First-principles data

| Compound | Case | Functional | Remark | Segregation energy from the energetically most favorable site in bulk ruthenium (negative if exothermic) [eV] |
|---|---|---|---|---|
| Pt migration along the hcp Ru (10-12)[1-210] symmetric tilt GB | - | PBEsol | the same calculation in r2SCAN missed its lab check | -0.17 |
| interphase-boundary diffusion of Zr along coincidence-matched Ru(0001)/Ti-terminated TiN(111) | matched at 16:13 surface cells, rotated by 13.9°, TiN strained by 0.3% and 0.3% | r2SCAN | this method missed its lab check; an idealized interface | -0.33 |
| H diffusion along the coincidence interface of Ru(0001) with O-terminated α-quartz SiO2(0001) | matched at 13:4 surface cells, rotated by 13.9°, SiO2 strained by -0.9% and -0.9% | RPBE | the same calculation in r2SCAN missed its lab check; an idealized interface; metastable, as the host can rebuild around the defect; some host atoms leave their sites in the lowest form; includes a shift of the silica, which depends on the coverage | -1.21 |